IrNi (space group P4/mmm, no. 123) by r2SCAN → D_calc 16.80 g cm⁻³, ⟨dNN⟩ 2.574 angstrom, length of lattice vector a 2.651 angstrom, lattice parameter c 3.528 angstrom, mean Ni-site bond distance (CN = 12) 2.600 angstrom
InGa₃P₃As (space group Cm, no. 8) by LDA → average volume per atom 22 Å^3/atom
Pb₄MgSe₅ (space group R3̄m, no. 166) by PBEsol → E_form -0.7 eV per atom
TaZrC₂ (space group R3m, no. 160) by PBEsol → D_calc 10.22 g cm⁻³, ⟨dNN⟩ 2.242 angstrom, length of lattice vector a 3.166 angstrom, lattice parameter c 16.63 angstrom, mean Zr-site bond distance (CN = 6) 2.361 angstrom
PSeBr (space group R3m, no. 160) by SOGGA → electron effective mass m* 0.41 m_e
WRuNi₂ (space group P4/mmm, no. 123) by PBEsol → average DOS within approximately ±0.2 eV of the Fermi level 0.702 states/eV per atom, polycrystalline shear modulus in the Voigt-Reuss-Hill approximation 138.3 GPa, Hill-averaged Young's modulus 358.6 GPa, direction-averaged ωp 4.255 eV, basal-plane Drude plasma energy ħω_p 4.218 eV, intraband plasma frequency ωp (E ∥ c) 4.329 eV
Pb₃Sn₂S₂Se₃ (space group R3m, no. 160), -1.5% biaxial (112̄0) strain at constant perpendicular cell length by PBEsol → strain energy 5.146 meV atom⁻¹, mean in-plane normal stress in the tension-positive convention -2.149 GPa
AuSiAs (space group R3m, no. 160) by PET-OMAD-S (machine-learned potential) → bulk elastic modulus 69 GPa
TaMoC₂ (space group R3m, no. 160) by HSE06 → average DOS within approximately ±0.2 eV of the Fermi level 0.327 states/eV per atom, Fermi velocity averaged over the Fermi surface 5.789 10⁵ m/s
NaSrGaF₆ (space group P312, no. 149) by WC → computed lowest direct bandgap 6.372 eV
YCuGa₂Al₄ (space group P4/mmm, no. 123) by PBEsol → average volume per atom 17 Å^3/atom
TiSnO₄ (space group I4̄m2, no. 119), (001) plane strained biaxially by +1.5% by r2SCAN (remark: without LO-TO splitting) → ω_max(Γ) 746 1/cm